| crystal | space group | system | theory | volume [Å3/atom] |
|---|---|---|---|---|
| Mg₂ZnP₂ | P3m1, #156 | - | LAK | 18 |
| LiCrGeO₄ | P4̄m2, #115 | - | HSE | 10 |
| Y₄Mn₅Ga₃ | C2/m, #12 | - | r²SCAN+rVV10 | 19 |
| Si2H5O(OH) | Cc | - | r²SCAN+D4 | 11 |
| RhPtSi | Pnma, #62 | NSP calculation | r²SCAN | 14 |
| RhOF | Pmmn, #59 | - | r²SCAN+D4 | 11 |
| Na3AgC4 | C2/m | - | r²SCAN | 18 |
| Ca4In2Te5 | R-3m | - | r²SCAN | 33 |
| Hf₅Ir₃B | P6₃/mcm, #193 | - | r²SCAN | 17 |
| Rb₂TlAl₃F₁₂ | R3̄m, #166 | NSP calculation | r²SCAN | 15 |
| SrNi₅Si₃ | Cmcm, #63 | - | r²SCAN | 14 |
| Na₂Be₄SiP₂ | I4/mmm, #139 | - | r²SCAN+rVV10 | 14 |
| NaCu₃O₄ | Pm3̄n, #223 | - | GGA-PBE | 10 |
| Co₄O₅ | C2/m, #12 | - | r²SCAN+U | 10 |
| GeAsH3Br4 | P1 | - | r²SCAN+D4 | 25 |
| KTi₂F₇ | C2, #5 | - | r²SCAN+U | 16 |